DFT results

crystal; space group; system; theory; remark; result
a free-standing (-111) film of 6 cation layers cut from monoclinic (P21/c) HfO2; -; 2×1 cell, bare, doped with 2 Al for Hf and 1 O vacancy per 87 Å² cell, dopants in the second cation layer; LDA on r2SCAN+rVV10 geometries; not checked against measurements; "energy to dissolve Al from α-alumina, with the displaced host cations forming monoclinic HfO2 1.481 eV per Al; Δ(E_vac,near − E_vac,far) on doping (faces near to and far from the dopants) -0.24 eV"
vacuum-separated ZrO2 (101) slab containing 6 cation planes and constructed from the tetragonal structure (space group P42/nmc); -; indices referred to a 3.6 × 3.6 × 5.2 Å cell, clean surfaces, 2 Al substituting for Zr and 1 O vacancy per 45 Å² surface cell, dopants in the top cation layer; r2SCAN+rVV10; not checked against measurements; "average effective coordination number of Al 4.35; mean Al bond distance 1.825 Å; ⟨q_Bader⟩ of Al 2.48 e; smallest aluminum–aluminum spacing 2.81 Å; d_min(Al–V_O) 2.59 Å; mean bond-vector change far from the dopant atoms 0.03 Å"
O_3≡Ge• center near the Ge(001)/nitrided GeO2 interface; -; 5.1 Å into the amorphous GeO2 from interface 1, total charge 0, reaction: Ge• + H2 → Ge-H + H; RPBE; "one path at one site in one model; a doubtful saddle; no saddle lies above both ends; not checked against measurements"; apparent activation energy relative to the separated neutral dangling bond and gas-phase H2 1.56 eV
hydroxylated (0001) surface of α-quartz SiO2 with 9.7 geminal Si-OH groups per nm²; -; "etch step (*O)Si(OH)3 + H2O(g) + H2O(g) → *OH + H2O(g) + Si(OH)4(g) (H2O breaking the last Si-O back bond, with a second H2O as the proton's relay; once the site has reacted with 1 H2O), in-plane cell area of 1.44 nm²"; HSE06-D3(BJ)//r2SCAN+rVV10 with a CCSD(T) cluster correction; "r2SCAN+rVV10 missed its lab check on barriers; a higher saddle may lie on the way"; "activation energy from the adsorbed state 2.43 eV; barrier height relative to the separated reactants 1.35 eV; transition-state energy relative to the adsorbed products 2.23 eV"
wurtzite aluminum nitride; P6_3mc; arsenic replacing nitrogen, defect density 1e20 cm-3, +2 charge state, 2 unpaired spins, electron-phonon scattering not included; HSE06 (partly with r2SCAN force constants) + T-matrix and Boltzmann transport; "the same calculation in r2SCAN missed its lab check on dopants that give free carriers; the defect's scattering is probably a little low; leaves out scattering by the defect's spin or reorientation; rough, as its electronic state depends on the k-points"; "phonon thermal conductivity normal to the c-axis at 300 K 76.3 W/m·K; κL ∥ c at 300 K 90.7 W/m·K"
AlHMe2 adsorbed on bare Rh(111); -; coverage 1.01 per nm², reacted: split into AlC2H6 (on Rh) and H (on Rh), 1 Al-H bond opened; r2SCAN+rVV10; "this method missed its lab check; counts from the monomer, though the vapour can be largely dimers; other products may be lower"; adsorption energy with surface reaction, referenced to the gas-phase molecule (exothermic negative) -3.51 eV
SnCdLi2; Fm-3m; after r2SCAN structural relaxation; DFT-PBEsol; the lattice has imaginary phonons at 295 K in one or more functionals; ρλ at constant λ 11.7 ×10⁻¹⁶ Ω m²
an isolated pair of neutral Ge and I atoms; -; lowest electronic state found, positive if the I end is positive; scalar-relativistic r2SCAN; -; dipole moment at a separation of 2.2 Å 0.48 D
alpha-gallium(III) oxide; R-3c; scandium replacing gallium; r2SCAN with HSE06 band edges; -; stable dopant charge state q (the only one) 0.00 e
reaction Ru(tmm)(CO)3* → Ru(CH2C(CH)CH2)(CO)3* + H* on Ru(0001) precovered with 1.9 tmm per nm²; -; 1.59 nm² cell, tmm: trimethylenemethane; harmonic transition-state theory on rev-vdW-DF2; "this method missed its lab check on clean surfaces' barriers; may be too fast, as any rise to the separated fragments isn't counted"; "log10 kf(200 °C) in s⁻¹ 9.2; log10 kf(300 °C) in s⁻¹ 9.9; log10 kf(400 °C) in s⁻¹ 10.3; log10(reaction probability per collision from the gas) at 300 °C, site blocking by the layer ignored 0.0"
gas-phase reaction MoCl5 + SiF(OH)(OSiH3)2 → Mo(OSiF(OSiH3)2)Cl4 + HCl; -; "second reactant: a molecular model of a silanol beside a fluoride; surface modeled: silica"; transition-state theory with Eckart tunneling on ωB97M-V//ωB97X-D3(BJ); not checked against measurements; "decadic logarithm of the reaction rate constant in cm³ per molecule per second at 100 °C in the high-pressure limit -18.2; decadic logarithm of the reaction rate constant in cm³ per molecule per second at 200 °C in the high-pressure limit -18.0; decadic logarithm of the reaction rate constant in cm³ per molecule per second at 300 °C in the high-pressure limit -17.9; decadic logarithm of the reaction rate constant in cm³ per molecule per second at 400 °C in the high-pressure limit -17.7"
gaseous Cu4(C3H5O2)4 (C3H5O2 has SMILES CCC(=O)[O-]); -; from the crystal with space group P-1, 2 formula units per primitive cell, an ordered model of a disordered crystal; rev-vdW-DF2; the crystal's bond lengths may be wrong, to judge by measurements; "dipole moment 0.07 D; mean bond length ⟨d(Cu–O)⟩ 1.857 Å; mean bridged Cu-Cu distance 2.632 Å; mean Cu-Cu bond length 2.684 Å"